Calculated properties

- SnSi₁₁ in #115, ε_biax = +3% in the (001) plane, all other strains zero: GFN1-xTB (tight binding) (remark: without LO-TO splitting) highest zone-center phonon 408 cm⁻¹